Simulation summary

[r2SCAN+rVV10] Re2O7 (P212121): d_NN(Re–O) = 1.69 angstrom
[r2SCAN+rVV10] C4H8ErNO8 (P21): electron occupation of the 2p subshell per carbon atom = 2.0, centre of gravity of the occupied C 2p states with respect to the top of the valence band = -5.69 eV, electron occupation of the 2p subshell per oxygen atom = 4.7, centre of gravity of the occupied O 2p states with respect to the top of the valence band = -2.86 eV
[r2SCAN] Pt8Pd3Rh (P1): shortest Pt–Pt bond length = 2.74 angstrom, d_NN(Rh–Pt) = 2.74 angstrom, d_NN(Pd–Pt) = 2.75 angstrom
[r2SCAN+rVV10] NpPo (R-3m): ΔE_f = -0.85 eV atom⁻¹